Simulation summary

LaCoSeO6 in P312, No. 149 | r2SCAN+U | slope of Eg versus pressure: 22.3 meV/GPa | calculated band gap volume deformation potential: -3.68 eV | calculated volume deformation potential of the minimum direct band gap: -3.65 eV | bulk modulus: 165 GPa
copper indium telluride (CuIn5Te8) in P-42m, No. 111 | r2SCAN+rVV10 | slope of Eg versus pressure: 62.9 meV/GPa | calculated band gap volume deformation potential: -1.95 eV | calculated volume deformation potential of the minimum direct band gap: -1.95 eV | bulk modulus: 31.0 GPa
Cs3SbO3 in P2_13, No. 198 | r2SCAN+rVV10 | slope of Eg versus pressure: 66.8 meV/GPa | calculated band gap volume deformation potential: -1.51 eV | calculated volume deformation potential of the minimum direct band gap: -1.86 eV | bulk modulus: 22.6 GPa
GeSeS in Pmm2, No. 25 | r2SCAN+rVV10 | slope of Eg versus pressure: -63.4 meV/GPa | calculated band gap volume deformation potential: 1.43 eV | calculated volume deformation potential of the minimum direct band gap: 1.43 eV | bulk modulus: 22.6 GPa